Calculated properties

When ZrTaC2 (R-3m) (+1% uniaxial strain along [0001]) is calculated with DFT-PBE, the mean density of states in a window of roughly ±0.2 eV centred on EF is 0.281 states/eV per atom and the ⟨vF⟩ is 7.383 10⁵ m/s. We ran DFT-PBEsol on SrNbO3 (I4/mcm) (on the lattice of SrRuO3) and found that its mean density of states in a window of roughly ±0.2 eV centred on EF is 0.218 states/eV per atom.